chlorine diffusion in bulk face-centered cubic iridium by r2SCAN (remark: this method missed its lab check) -> activation enthalpy of diffusion, including any defect formation enthalpy 3.19 eV
fluorine grain boundary diffusion in fcc rhodium at the Σ9 (221)[1-10] symmetric tilt GB by PBEsol (remark: the same calculation in r2SCAN missed its lab check) -> [1-10] diffusion activation energy, migration plus any defect formation 0.48 eV, [11-4] diffusion activation energy, migration plus any defect formation 2.26 eV, change in diffusion activation energy from bulk to boundary (direction of lowest activation energy) -1.98 eV, activation energy in the easiest direction minus the bulk value, plus the segregation energy -3.25 eV
Sb diffusion along the (11-22)[1-100] symmetric tilt grain boundary in hcp Ru by r2SCAN (remark: this method missed its lab check) -> [1-100] diffusion activation energy, migration plus any defect formation 3.90 eV, [11-2-3] diffusion activation energy, migration plus any defect formation 3.55 eV, change in diffusion activation energy from bulk to boundary (direction of lowest activation energy) -1.19 eV, activation energy in the easiest direction minus the bulk value, plus the segregation energy -1.73 eV
Al diffusion along the Σ7 (321)[-111] symmetric tilt grain boundary in bcc Mo by RPBE (remark: the same calculation in r2SCAN missed its lab check) -> [-111] diffusion activation energy, migration plus any defect formation 1.69 eV, [1-45] diffusion activation energy, migration plus any defect formation 3.20 eV, change in diffusion activation energy from bulk to boundary (direction of lowest activation energy) -2.30 eV, activation energy in the easiest direction minus the bulk value, plus the segregation energy -2.64 eV